First-principles data

amorphous Ga-Zn-O with Ga:Zn = 1:5, Zn atom (bonded to 3 O and 1 H; to 4 O without the defect; 1.67 Å from the defect) at interstitial H (charge -1; as H on metal; nearest metals Zn at 1.6 Å, Zn at 1.7 Å, Zn at 2.8 Å, Zn at 3.1 Å and Zn at 3.2 Å) by LAK on r2SCAN geometries (remark: such values missed their lab check; a learned potential made the glass; usually not the lowest form at this charge; includes a lasting rearrangement of the glass) => zinc-67 quadrupolar coupling C_Q 25.3 MHz